DFT results

## GeSb2Te4 in R3m
r2SCAN+rVV10 and r2SCAN results
elastic stiffness C11: 73.4 GPa
elastic stiffness C12: 23.4 GPa
elastic stiffness C13: 17.2 GPa
elastic stiffness C33: 41.7 GPa
elastic stiffness C44: 13.5 GPa
elastic stiffness C14: -3.3 GPa

## rhombohedral Ta2Ru3Sn2 in R3m, #160, T = 300 K
r2SCAN meta-GGA results
median mean free path of heat carriers: 53 nm
median phonon group velocity (heat-carrying modes): 2.6 km s⁻¹
median phonon lifetime (heat-carrying modes): 17 ps

## Ba3CoRu2O9 in Cmcm
r2SCAN+U results
magnetic moment: 0.00 μB per atom

## CdGaPS in R3m
r2SCAN meta-GGA results
Cd-projected mean phonon frequency: 103 cm^-1
Ga-projected mean phonon frequency: 172 cm^-1
P-projected mean phonon frequency: 300 cm^-1
S-projected mean phonon frequency: 266 cm^-1

## monoclinic C5H4Cl2Cu3N3 in P21/m, #11, holes
HSE06 with spin–orbit coupling results
remark: The holes are so heavy that they may hop rather than move in bands, which the calculation assumes
thermopower at room temperature for a doping level of 1e+18 cm⁻³: 758 μV K⁻¹
thermopower at room temperature for a doping level of 1e+19 cm⁻³: 560 μV K⁻¹
thermopower at room temperature for a doping level of 1e+20 cm⁻³: 362 μV K⁻¹
thermopower at room temperature for a doping level of 1e+21 cm⁻³: 164 μV K⁻¹

## CaAl2O(BO3)2 in R-3c
r2SCAN meta-GGA results
largest ω_LO among the polar modes: 1407 cm^-1

## rhombohedral BaNi2(AsO4)2 in R-3, #148
r2SCAN+U and HSE06 results
static dielectric constant κ: 10.0

## TaIrSi in F-43m, at 600 K
r2SCAN meta-GGA results
50% quantile of the κ_L-weighted phonon frequency distribution for a 100 nm grain size: 92 cm^-1
90% quantile of the κ_L-weighted phonon frequency distribution for a 100 nm grain size: 160 cm^-1

## triclinic Zn2FeWO6 in P1, #1
r2SCAN+U and HSE06 results
frequency of the most intense IR-active phonon: 382 cm^-1
maximum IR mode intensity: 1233 km/mol
total intensity of the IR-active modes: 10165 km/mol
largest ω_LO among the polar modes: 837 cm^-1

## alpha-CoI2 in P-3m1, #164, T = 300 K
r2SCAN+U+rVV10 results
phonon frequency below which 50% of the heat is carried: 45 cm^-1
phonon frequency below which 90% of the heat is carried: 83 cm^-1

## rhombohedral SrHgO2 in R-3m, #166, holes
r2SCAN with spin–orbit coupling results
thermopower at 600 K for a doping level of 1e+18 cm⁻³: 737 μV K⁻¹
thermopower at 600 K for a doping level of 1e+19 cm⁻³: 540 μV K⁻¹
thermopower at 600 K for a doping level of 1e+20 cm⁻³: 349 μV K⁻¹
thermopower at 600 K for a doping level of 1e+21 cm⁻³: 194 μV K⁻¹

## monoclinic Ca2InSbO6 in C2/m, #12
r2SCAN meta-GGA results
remark: has imaginary modes; without LO-TO splitting
highest Γ-point phonon frequency: 746 cm^-1

## Ni2AuSn4 in R-3m
PBEsol with spin–orbit coupling results
free-carrier plasma frequency: 5.7 eV
square root of the mean-square Fermi velocity: 0.78 ×10⁶ m/s
N(E_F) for both spins: 0.40 per eV per atom
electron–phonon coupling constant λ: 0.30
transport electron-phonon coupling constant: 0.30
phonon energy at which the cumulative transport electron-phonon coupling reaches half its total: 13 meV

## SrZn(CO3)2 in R-3, electrons
HSE06 with spin–orbit coupling results
thermopower at room temperature for a doping level of 1e+18 cm⁻³: -490 μV K⁻¹
thermopower at room temperature for a doping level of 1e+19 cm⁻³: -294 μV K⁻¹
thermopower at room temperature for a doping level of 1e+20 cm⁻³: -121 μV K⁻¹
thermopower at room temperature for a doping level of 1e+21 cm⁻³: -32 μV K⁻¹

## tetragonal RbLiS in P4/nmm, #129
HSE06 hybrid DFT results
high-frequency relative permittivity: 3.49
optical index n: 1.87
Δn: 0.033
reflectance R (hν < E_g): 0.092
high-frequency polarizability α_∞: 7.65 Å³ per formula unit

## tetragonal MgInAlO4 in P4122, #91, T = 600 K
r2SCAN meta-GGA results
50% quantile of the κ_L-weighted phonon frequency distribution for a 100 nm grain size: 92 cm^-1
90% quantile of the κ_L-weighted phonon frequency distribution for a 100 nm grain size: 264 cm^-1

## chalcopyrite CuInSe2 in I-42d
r2SCAN meta-GGA results
Cu-projected mean phonon frequency: 113 cm^-1
In-projected mean phonon frequency: 121 cm^-1
Se-projected mean phonon frequency: 154 cm^-1

## triclinic RhS2O6F2 in P-1, #2
r2SCAN+rVV10 results
vibrational free energy F_vib at T = 50 K: 91 meV atom⁻¹
vibrational free energy F_vib at T = 100 K: 88 meV atom⁻¹
vibrational free energy F_vib at T = 200 K: 77 meV atom⁻¹
vibrational free energy F_vib at T = 298 K: 60 meV atom⁻¹
vibrational free energy F_vib at T = 600 K: -24 meV atom⁻¹
vibrational free energy F_vib at T = 1000 K: -186 meV atom⁻¹

## monoclinic BaZrF6 in P21/c, #14
r2SCAN meta-GGA results
static dielectric constant κ: 11.1

## rhombohedral Pb8MnSi6O21 in R-3c, #167, T = 300 K
r2SCAN+U results
phonon frequency below which 50% of the heat is carried: 29 cm^-1
phonon frequency below which 90% of the heat is carried: 309 cm^-1

## rhombohedral Bi3O3(AsO4) in R3m, #160
r2SCAN meta-GGA results
high-frequency relative permittivity: 4.96
ε_0 − ε_∞: 20.5
optical index n: 2.23
Δn: 0.113
reflectance R (hν < E_g): 0.145
high-frequency polarizability α_∞: 23.2 Å³ per formula unit

## stannite Cu2BeSnS4, T = 600 K
r2SCAN meta-GGA results
median mean free path of heat carriers: 58 nm
median phonon group velocity (heat-carrying modes): 2.7 km s⁻¹
median phonon lifetime (heat-carrying modes): 18 ps

## orthorhombic C6H6CuN5 in Pmmn, #59, electrons
HSE06 with spin–orbit coupling results
thermopower at 900 K for a doping level of 1e+18 cm⁻³: -773 μV K⁻¹
thermopower at 900 K for a doping level of 1e+19 cm⁻³: -574 μV K⁻¹
thermopower at 900 K for a doping level of 1e+20 cm⁻³: -377 μV K⁻¹
thermopower at 900 K for a doping level of 1e+21 cm⁻³: -186 μV K⁻¹

## monoclinic Sr3TiMo2O9 in C2, #5
r2SCAN+U and PBEsol+U results
remark: signs depend on the cell's orientation
piezoelectric strain tensor component d34: 2.2 pC/N
piezoelectric strain tensor component d36: -1.3 pC/N

## orthorhombic Ba2HfO4 in Pbam, #55
r2SCAN meta-GGA results
shortest Hf–O distance: 2.06 Å
shortest Ba–O distance: 2.62 Å

## NaCeP2O7 in Pnma
r2SCAN+U and HSE06 results
remark: has imaginary modes
high-frequency relative permittivity: 2.72
optical index n: 1.65
Δn: 0.035
reflectance R (hν < E_g): 0.060
high-frequency polarizability α_∞: 12.6 Å³ per formula unit
largest ω_LO among the polar modes: 1231 cm^-1

## trigonal KNiIO6 in P312, #149, T = 300 K
r2SCAN meta-GGA results
lattice contribution to the thermal conductivity parallel to a: 13 W/(m K)
κ_lat (b axis): 13 W/(m K)
lattice thermal conductivity along [001]: 1.6 W/(m K)

## tetragonal AuInTe2 in I-42m, #121, T = 300 K
r2SCAN+rVV10 results
median mean free path of heat carriers: 25 nm
median phonon group velocity (heat-carrying modes): 1.4 km s⁻¹
median phonon lifetime (heat-carrying modes): 18 ps

## tetragonal CuGa3As2Te2 in P-4m2, #115, holes
HSE06 with spin–orbit coupling results
maximum PF/τ at room temperature: 7.4 ×10¹⁰ W/(m K² s)
maximum PF/τ at 600 K: 26 ×10¹⁰ W/(m K² s)
maximum PF/τ at 900 K: 46 ×10¹⁰ W/(m K² s)

## orthorhombic ZnNiF4 in Cmmm, #65
r2SCAN+U results
ΔE_f: -2.46 eV atom⁻¹

## triclinic C2H4LiNaO5 in P-1, #2
r2SCAN+rVV10 results
Na-projected mean phonon frequency: 197 cm^-1
Li-projected mean phonon frequency: 437 cm^-1
H-projected mean phonon frequency: 1640 cm^-1
C-projected mean phonon frequency: 901 cm^-1
O-projected mean phonon frequency: 442 cm^-1

## monoclinic LiSrFeF6 in P21/c, #14, T = 300 K
r2SCAN+U results
median mean free path of heat carriers: 14 nm
median phonon group velocity (heat-carrying modes): 2.8 km s⁻¹
median phonon lifetime (heat-carrying modes): 4.4 ps